DFT results

When Ta<sub>5</sub>MoN<sub>6</sub> (space group Imm2) is calculated with r2SCAN, the dimensionless electron–phonon coupling λ<sub>el</sub>-ph is 0.316 and the electron MFP at 300 K is 11.22 nm.

We ran r2SCAN on V<sub>5</sub>Mo<sub>3</sub> (space group Pmm2) and found that its dimensionless electron–phonon coupling λ<sub>el</sub>-ph is 0.665 and its electron MFP at 300 K is 4.383 nm.

We ran r2SCAN on Zr<sub>3</sub>As (space group Pm-3n) (remark: doubtful) and found that its dimensionless electron–phonon coupling λ<sub>el</sub>-ph is 1.872 and its electron MFP at 300 K is 0.881 nm.

When LaNi<sub>3</sub>ZnAl (space group P2/m) is calculated with r2SCAN, the dimensionless electron–phonon coupling λ<sub>el</sub>-ph is 0.377 and the electron MFP at 300 K is 5.253 nm.

We ran PBEsol on Si<sub>2</sub>CGe (space group Pmm2) ([010] axis strained uniaxially by -1.5%) (remark: doubtful: the k-mesh, or the interpolation on it, may be too coarse) and found that its dimensionless electron–phonon coupling λ<sub>el</sub>-ph is 0.418 and its electron MFP at 300 K is 10.45 nm.

When Ca<sub>2</sub>PdGe (space group Amm2) is calculated with r2SCAN, the dimensionless electron–phonon coupling λ<sub>el</sub>-ph is 0.593 and the electron MFP at 300 K is 3.989 nm.

We ran r2SCAN on BeTa (space group Cmcm) and found that its dimensionless electron–phonon coupling λ<sub>el</sub>-ph is 0.598 and its electron MFP at 300 K is 3.777 nm.

When MoRuNi<sub>2</sub> (space group Pmm2) is calculated with r2SCAN, the dimensionless electron–phonon coupling λ<sub>el</sub>-ph is 0.494 and the electron MFP at 300 K is 3.805 nm.

When YZn<sub>2</sub>Al (space group Amm2) is calculated with r2SCAN, the dimensionless electron–phonon coupling λ<sub>el</sub>-ph is 0.306 and the electron MFP at 300 K is 7.718 nm.

When TiGeSi (space group Fdd2) is calculated with PBEsol, the dimensionless electron–phonon coupling λ<sub>el</sub>-ph is 0.281 and the electron MFP at 300 K is 11.57 nm.

When Ca2Pd2Ag (space group Immm) is calculated with PBEsol, the dimensionless electron–phonon coupling λ<sub>el</sub>-ph is 0.141 and the electron MFP at 300 K is 24.31 nm.

We ran PBEsol on MgAgAl (space group Cmcm) (on the lattice of MgCuAl) (remark: doubtful: a control may not isolate what it is meant to, or may not be quite as described) and found that its dimensionless electron–phonon coupling λ<sub>el</sub>-ph is 0.427 and its electron MFP at 300 K is 11.62 nm.

We ran r2SCAN on TaNbAl<sub>4</sub> (space group F-43m) and found that its dimensionless electron–phonon coupling λ<sub>el</sub>-ph is 0.627 and its electron MFP at 300 K is 4.302 nm.

When TaTiSi<sub>4</sub> (space group Amm2) (lattice parameters set to ZrTiSi<sub>4</sub> values) is calculated with PBEsol, the dimensionless electron–phonon coupling λ<sub>el</sub>-ph is 0.711 and the electron MFP at 300 K is 3.690 nm.

We ran r2SCAN on Zr2Si3 (space group Fdd2) and found that its dimensionless electron–phonon coupling λ<sub>el</sub>-ph is 0.903 and its electron MFP at 300 K is 2.589 nm.

When YMgAl (space group Imma) (on the lattice of CaMgAl) is calculated with r2SCAN, the dimensionless electron–phonon coupling λ<sub>el</sub>-ph is 0.415 and the electron MFP at 300 K is 4.978 nm.